Simulation summary

## amorphous oxide of In and Ga in the atomic ratio 1:2, O atom (of a hydroxyl; neighbours Ga at 1.88 Å (which has 5 O), Ga at 1.88 Å (5 O); H at 0.977 Å; 0.98 Å from the defect) at interstitial H (charge -1; as a hydroxyl; nearest metals Ga at 2.4 Å, Ga at 2.4 Å, Ga at 2.5 Å, In at 2.6 Å and Ga at 3.1 Å)
r2SCAN results
remark: not checked against measurements; a learned potential made the glass; metals trap two of the electrons, and in HSE06 such forms are almost never as stable as charge +1; includes a lasting rearrangement of the glass; without the cell's charged background, about 0.2 eV higher per unit of positive charge; with the core hole its sign may differ
initial-state O 1s core-level binding energy shift relative to the O average in the defect-free film: 0.09 eV
defect-induced initial-state shift in the O 1s binding energy of the same atom: -0.52 eV